Simulation summary

| Crystal | Space group | Method | Remark | Minimum optical phonon frequency ω_min at the Γ point (imaginary modes negative) [cm^-1] |
|---|---|---|---|---|
| monoclinic NaPSe3 | No. 12 | SevenNet-l3i5+D3(BJ) (machine-learned potential) | doubtful: it relaxed to a cell whose proportions differ from the given one's by over 8% | 16.03 |
| orthorhombic Co6Al5Ge | No. 65 | GGA-PBEsol | - | 146.6 |
| tetragonal BaIn3Bi | No. 107 | r²SCAN | - | 22.60 |
| tetragonal IrRh4In5 | No. 123 | GGA-PBEsol | - | 50.21 |
| NiCuAl2 | R3m | GGA-PBEsol | - | 101.7 |
| tetragonal Sc4Zr | No. 87 | PET-OMAD-S (machine-learned potential) | - | 100.7 |
| monoclinic SrMg3Cu | No. 11 | MACE-MPA-0 (machine-learned potential) | - | 42.90 |
| V2Pd3 | I4/mmm | MEAM (force field) | - | 100.9 |
| orthorhombic FeCo3Pd3 | No. 44 | PET-OMat-S (machine-learned potential) | - | 66.76 |
| orthorhombic HfPTe | No. 71 | GGA-PBEsol | - | 88.51 |
| Mg2ScSn3 | Cmmm | LDA | - | 77.52 |
| monoclinic Sc2Zr2N3 | No. 12 | GGA-PBEsol | - | 171.4 |
| CoNiSn4 | R-3m | GGA-PBEsol | - | 78.58 |
| monoclinic Ta2Pt3S2Se8 | No. 12 | rVV10 | - | 35.37 |
| Ni2AuCu | I-4m2 | r²SCAN | doubtful | 30.92 |
| Ag4Al7 | C2/m | EAM (force field) | - | 61.30 |
| tetragonal MgSc5Pt4 | No. 123 | PET-MAD-S 1.6 (machine-learned potential) | - | 43.66 |
| triclinic ScPd4Au5 | No. 2 | GGA-PBEsol | - | 78.60 |
| monoclinic RbMgMnCl6 | No. 5 | SevenNet-0 (machine-learned potential) | doubtful | 55.48 |
| MgHg2ZnS4 | R3m | SevenNet-l3i5 (machine-learned potential) | - | 24.05 |
| tetragonal Th2NBiO | No. 119 | GGA-PBEsol | - | 68.07 |
| tetragonal HfPt2Au | No. 123 | MACE-MPA-0 (machine-learned potential) | - | 85.74 |
| rhombohedral Fe5Al2 | No. 166 | GGA-PBEsol | - | 161.2 |
| Cr2Co | I4/mmm | GGA-PBEsol | - | 165.3 |
| NiCu2Al3 | P4/mmm | PET-OMat-S (machine-learned potential) | - | 117.8 |
| CoCu6Al | R-3m | GGA-PBEsol | - | 96.21 |
| monoclinic ordered K0.5Na0.5TlO | No. 8 | GGA-PBEsol | - | 52.52 |
| orthorhombic Nb8Ge | No. 69 | PET-OMat-S (machine-learned potential) | - | 78.78 |
| orthorhombic LaAuZn2 | No. 63 | GGA-PBEsol | - | 61.07 |
| Ga2S2Te | Cc | GGA-PBEsol | - | 50.77 |
| tetragonal CaTi2Ir2 | No. 139 | MACE-MPA-0 (machine-learned potential) | - | 91.37 |
| orthorhombic ordered Mg0.2Hg0.8S0.2Te0.8 | No. 44 | PET-OMat-S (machine-learned potential) | - | 16.27 |